Calculations on AlHYbZn (space group P4/nmm) with GGA-PBEsol yield a 300 K nanowire resistivity for a square cross section 8 nm on a side of 20.7 μΩ-cm.
Calculations on MgPd2Sn2 (space group P-3m1) (wavelength: 633, thickness: 10) with r2SCAN, from the optical spectrum yield a plasma frequency of the conduction electrons of 4.84 eV.
With GGA-PBEsol, we obtain for LuSnGe (space group Cmcm) a 300 K nanowire resistivity for a square cross section 8 nm on a side of 21.7 μΩ-cm.
With r²SCAN, we obtain for As2Cu3Na3 (space group R-3m) a V/N of 19.3 Å3/atom.
Calculations on AgBr2Cs (space group Cmcm) with r²SCAN yield a high-frequency dielectric constant ε∞ of 3.39, a frequency of the lowest-lying optical mode of 26 cm^-1, a highest Γ-point phonon frequency including LO–TO splitting of 153 cm^-1 and an in-phase vibration frequency of Ag and its periodic replicas of 74 cm^-1.
With r2SCAN, from the Fermi surface, we obtain for BCTa2 (space group Cmcm) an average Drude plasma frequency of 5.10 eV.
Calculations on Pa3Co3Sb4 (space group I-43d) (element: Sb) with r2SCAN, harmonic yield a 1D u_rms(Sb) at 298 K (r2SCAN) of 0.068 Å.
With GGA-PBEsol, we obtain for SeTi (space group P6_3/mmc) a calculated density of 6.39 g/cc and a DOS at the Fermi level of 0.63 per eV per atom.
Calculations on Na8PdBi7Sb2 (space group Pm) (wavelength: 633, thickness: 10) with r2SCAN+rVV10, from the optical spectrum yield a plasma frequency of the conduction electrons of 6.14 eV.
Calculations on LaAgCdAs2 (space group P3m1) with a fit to the RPA's screening (on r2SCAN's bands) yield a range-separation parameter of 1.27 Å⁻¹.
With r²SCAN, we obtain for IrAlSi (space group F-43m) a V/N of 15.8 Å3/atom.
Calculations on RbH2Br2Cl (space group Imm2) with HSE yield a computed energy band gap of 6.47 eV.